Task: estimate the DFT (r2SCAN) result for a film of amorphous Tm0.9Mg0.1O1.45 on 4H-SiC (remark: a learned potential made the glass).
Answer: gate dielectric density 8.542 g/cm³ and optical permittivity of the dielectric 3.659

Task: estimate the DFT (r2SCAN) result for a film of amorphous La0.9Y0.1O1.5 on Si (remark: a learned potential made the glass; this method failed its lab check).
Answer: gate dielectric density 5.864 g/cm³ and optical permittivity of the dielectric 4.096

Task: estimate the DFT (r2SCAN) result for a film of amorphous Hf0.9P0.1O2.05 on 1L-MoS2 (remark: a learned potential made the glass; this method failed its lab check).
Answer: gate dielectric density 7.890 g/cm³ and optical permittivity of the dielectric 3.759

Q: What does DFT (r2SCAN) give for a film of amorphous B0.9Nb0.1O1.6 on 4H-SiC (remark: a learned potential made the glass)?
A: The gate dielectric density is 1.904 g/cm³ and the optical permittivity of the dielectric is 2.176.

Task: estimate the DFT (r2SCAN) result for a film of amorphous Hf0.7Ca0.3O1.7 on 4H-SiC (remark: a learned potential made the glass).
Answer: gate dielectric density 7.228 g/cm³ and optical permittivity of the dielectric 3.720

Q: What does DFT (r2SCAN) give for a film of amorphous La0.5Sc0.5O1.29N0.14 on GaN (remark: a learned potential made the glass)?
A: The gate dielectric density is 5.031 g/cm³ and the optical permittivity of the dielectric is 4.410.

Q: What does DFT (r2SCAN) give for a film of amorphous Mg0.5Si0.5O1.29N0.14 on 4H-SiC (remark: a learned potential made the glass)?
A: The gate dielectric density is 2.527 g/cm³ and the optical permittivity of the dielectric is 2.503.

Q: What does DFT (r2SCAN) give for a film of amorphous Zr0.8Mg0.2O1.54N0.17 on GaN (remark: a learned potential made the glass)?
A: The gate dielectric density is 4.901 g/cm³ and the optical permittivity of the dielectric is 4.441.

Task: estimate the DFT (r2SCAN) result for a film of amorphous Hf0.6Pr0.4O1.31N0.33 on 1L-MoSe2 (remark: a learned potential made the glass; this method failed its lab check).
Answer: gate dielectric density 8.014 g/cm³ and optical permittivity of the dielectric 4.622

Q: What does DFT (r2SCAN) give for amorphous Y2O3 on monolayer WS2 (remark: a learned potential made the glass; this method failed its lab check)?
A: The gate dielectric density is 4.997 g/cm³ and the optical permittivity of the dielectric is 3.810.

Task: estimate the DFT (r2SCAN) result for a film of amorphous Si0.7Ca0.3O1.7 on 4H-SiC (remark: a learned potential made the glass).
Answer: gate dielectric density 2.400 g/cm³ and optical permittivity of the dielectric 2.329

Task: estimate the DFT (r2SCAN) result for a film of amorphous SiN1.04O0.44 on GaSb (remark: a learned potential made the glass; this method failed its lab check).
Answer: gate dielectric density 2.609 g/cm³ and optical permittivity of the dielectric 3.225